First-principles data

the gas-phase protolysis MoH2Cp2 + H2O2 → MoH(OOH)Cp2 + H2 was studied in PBE0-D3(BJ)//ωB97X-D3(BJ) (remark: the same calculation in ωB97M-V missed its lab check on activation energies), where its activation enthalpy at 298 K (from separated reactants, singlet path) equals 192.0 kJ/mol.

Within HISS, C on N's site with added H near the interface of pseudomorphic Al0.25Ga0.75N on GaN(0001) (3.6 Å into the Al0.25Ga0.75N from interface 1, the Ga face, (0001), of GaN against Al0.25Ga0.75N) (remark: one site in one model; not checked against measurements) is found to have a passivation reaction energy (negative if exothermic) exchanging atoms with H2 molecules (Fermi level at mid-gap of GaN) of -0.48 eV.

the first transition state (TS1) in the aqueous reaction of F⁻ with SiH2(GeH3)-GeH3 (SiGe model cluster, Si-Ge scission) (6 further explicit waters, etchant at 1 mol/L, associative path; at this point: Si-F forms) was studied in ωB97M-V/SMD//B3LYP-D4, where its Si-Ge Wiberg bond order (bond to the leaving group) equals 0.98, its intrinsic atomic orbital charge on the central Si equals 0.46 e, its intrinsic atomic orbital charge on the leaving Ge equals 0.20 e and its Si-F Wiberg bond order (forming bond) equals 0.18.

Within ωB97M-V/C-PCM//B3LYP-D4, the aqueous oxidation of the Ge-Ge bond of GeH-Ge at a corner of a ten-atom cage cut from germanium and capped with H, as on a (111) face (a cluster model of germanium) by HO2⁻ (3 further explicit waters, etchant at 1 mol/L, multistep oxidation) (remark: this method missed its lab check; the change with temperature is unreliable; ωB97M-V's barriers for Ge and SiGe are far above those from measured etch rates) is found to have a log10 of the Eyring rate per bond in s⁻¹ (80 °C, 1 mol/L of etchant) of -4.6.

Within HSE06 on r2SCAN geometries, ZnO (No. 186) (wurtzite structure, under a constant hydrostatic pressure of 8 GPa, in tension along [2-1-10], other stresses relaxed, stress and strain counted from the hydrostatic state) (remark: on a coarse k-mesh that may miss the band edges) is found to have a band gap (at r2SCAN's highest stress) of 2.63 eV.

Within ωB97M-V/SMD//B3LYP-D4, the aqueous reaction of HF2⁻ and NH4⁺ with Si(NHSiH3)(OH)2-NHSiH3 (a model cluster for Si3N4) that breaks the Si–N bond (3 further explicit waters, etchant at 1 mol/L, its parts already together, a second alternative to the lowest path found, associative path) (remark: this method missed its lab check; ωB97M-V's Si-N barriers are far below those from measured etch rates) is found to have a Gibbs energy barrier at 25 °C (largest rise from the reactants or any minimum reached first) of 56.4 kJ/mol.

a lone In ad-atom on Ag(111) (unreacted with the surface) was studied in RPBE (remark: the same calculation in r2SCAN+rVV10 missed its lab check), where its binding energy against the free atom (positive if bound) equals 1.71 eV.

Ni in place of Al at the RuAl(110) / TiN(111) (Ti-terminated) coincidence interface (substituting on the most compressed Al site, one solute atom per 1.64 nm², matched at 13:21 surface cells, rotated by 11.3°, TiN strained by 1.7% and -1.2%) was studied in r²SCAN (remark: not checked against measurements; an idealized interface, with no sites tried inside the TiN), where its segregation energy from a substitutional site in bulk RuAl (negative if bound) equals -0.05 eV.